formula & system & theory & remark & electronic reaction energy [eV] & reaction free energy with each gas at 1 bar (200 °C) [eV] & reaction free energy with each gas at 1 bar (300 °C) [eV] & reaction free energy with each gas at 1 bar (400 °C) [eV] \\
\hline
the reaction WF6(g) + 3/2 SiH4(g) → W(s) + 3/2 SiF4(g) + 3 H2(g) & - & RPBE//rev-vdW-DF2 & this method missed its lab check, putting depositions too far uphill & -4.46 & -5.54 & -5.74 & -5.96 \\
the reaction Pt(acac)2(g) + 6/5 (CH3)2NNH2(g) → Pt(s) + 6/5 CH3NCH2(g) + 12/5 C2H2(g) + 6/5 HCN(g) + 4 CO(g) + 29/5 H2(g) & acac: acetylacetonate & optB88-vdW//rev-vdW-DF2 & this method missed its lab check, putting depositions too far uphill & 12.57 & 1.98 & 0.17 & -1.66 \\
reaction Ir(hfac)(CO)2(g) + 1/4 CH3OH(g) → Ir(s) + Hhfac(g) + 9/4 CO(g) & Hhfac: hexafluoroacetylacetone (enol), hfac: hexafluoroacetylacetonate & r2SCAN+rVV10//rev-vdW-DF2 & this method missed its lab check, putting depositions too far uphill & 1.63 & 0.01 & -0.29 & -0.59 \\
reaction Cu(hfac)(cod)(g) + 4/3 (CH3)3CNH2(g) → Cu(s) + 11/8 cyclo[CHCHCHCHCHCHCHCH](g) + 4/3 CH3C(CH2)CH3(g) + 2 CO(g) + 2/3 N2(g) + 6 HF(g) & cod: 1,5-cyclooctadiene, hfac: hexafluoroacetylacetonate & RPBE//rev-vdW-DF2 & this method missed its lab check, putting depositions too far uphill & 1.89 & -5.57 & -6.98 & -8.38 \\